Simulation summary

| Crystal | Symmetry | Case | Method | Calculated smallest direct gap [eV] |
|---|---|---|---|---|
| Pb₂AlNbO₆ | Fm3̄m | - | MS0 | 2.939 |
| Ag₃InAl₂Se₆ | I4̄ | under an applied pressure of 4 GPa | B3PW91 | 2.177 |
| ordered CuZn₀.₅Cd₀.₅GaS₃ | P1 | (001)-plane biaxial strain: -2.4% | DD-RSH-CAM | 2.252 |
| BaHfPb₂O₆ | F4̄3m | - | AM05 | 2.297 |